DFT results

We ran r2SCAN on NbHfCN (I-4m2) and found that its formation energy is -1.3 eV/atom.